compound & space group & case & functional & remark & result \\
\hline
MnC2O4·2H2O (20-1) & No. 15 & 2 H termination above O, from the bulk band edges & HSE06 & - & electron affinity 2.01 eV \\
PtVO$_{4}$ (100) surface & I4$_{1}$md, #109 & terminated by O over PtVO$_{2}$, from the bulk band edges & r2SCAN & - & electron affinity 5.52 eV \\
sodium silicide (NaSi) & C2/c, #15 & H$_\text{i}$ & HSE06 & further charges may be stable & (1+/1-) defect level above the top of the valence band 1.10 eV; (1+/1-) defect level below the bottom of the conduction band 0.58 eV \\
Tutton's salt K$_{2}$Fe(SO$_{4}$)$_{2}$·6H$_{2}$O (010) surface & - & terminated by O over H & r2SCAN+U & - & surface energy σ 0.33 J m⁻² \\